r²SCAN, against HSE06's band edges predicts that substitutional Ag on the Ba site in BaSi₂S₅ (space group I-42d) has a height of Ag's acceptor level above the valence-band top of 0.70 eV and a defect's deepest level, from the nearer band edge of 0.70 eV.